Calculated properties

Crystal	Case	Theory	Remark	Nitrogen incorporation energy with uptake of NH3 and release of H2O [eV per N]	Doping-induced change in the vacuum level difference (dopant-side surface minus opposite surface) [eV]
unsupported 6-cation-layer slab model of the rutile (P42/mnm) GeO2 (110) surface	2×1, bare film, 2 substitutional N on O sites and 1 O vacancy in each 36 Å² cell, dopants in the surface-most cation layer	LDA on r²SCAN+rVV10 geometries	not checked against measurements	1.629	-0.29